Simulation summary

## bare Ta(110) surface, Xe atom (no bond to the surface) of reacted XeF2 (split into Xe (with no bond to the surface) and 2 × F (on Ta)), at a coverage of 0.81/nm²
PBEsol ΔSCF on r2SCAN+rVV10 geometries results
remark: not checked against measurements; other products may be lower
Xe 3d5/2 BE shift from Xe with 2 bonded F neighbors in XeF2 vapor (WF of the adsorbate-free surface added): -4.34 eV

## clean (10-10) surface of GaN, Xe atom (bonded to 2 F) of intact adsorbed XeF2, at a coverage of 1.01/nm²
r2SCAN ΔSCF on r2SCAN+rVV10 geometries results
remark: not checked against measurements; at best metastable, as a reacted form is lower; less sure, as electrons probably drifted into a level that the hole pulls down
Xe 3d5/2 chemical shift referenced to the xenon atom bonded to 2 F in the free XeF2 molecule: -3.88 eV
final-state relaxation contribution to the Xe 3d5/2 chemical shift from xenon bonded to 2 fluorine atoms in the free XeF2 molecule: -3.99 eV

## aminated (001)-oriented monoclinic HfO2 with surface densities of 3.8 nm⁻² for bridging NH2 and 3.8 nm⁻² for bridging OH, Xe atom (no bond to the surface) of reacted XeF2 (split into Xe (with no bond to the surface) and 2 × F (on Hf)), at a coverage of 0.95/nm²
HSE06 ΔSCF on r2SCAN+rVV10 geometries results
remark: not checked against measurements; the surface is metastable, as it has a lower form; other products may be lower
Xe 3d5/2 chemical shift referenced to the xenon atom bonded to 2 F in the free XeF2 molecule: -4.89 eV